Compound & Case & Theory & Remark & Quadrupole coupling C_Q of ¹⁷O [MHz] \\
\hline
melt-quenched amorphous InGaZnO₄ (quench rate 3 K/ps) & O atom (bonded to 2 In and 2 Zn; to 2 In and 1 Zn without the defect; 2.98 Å from the defect) at an O vacancy holding one H (charge -1; as H on metal; the missing O was bonded to 1 In, 1 Ga and 2 Zn; nearest metals Ga at 1.2 Å, Ga at 1.7 Å, Ga at 2.8 Å, Zn at 3.0 Å and In at 3.3 Å) & HSE06 on r2SCAN geometries & such values missed their lab check; a learned potential made the glass; it may ionize in a larger cell; metals trap two of the electrons, and in HSE06 such forms are almost never as stable as charge +1 & 2.88 \\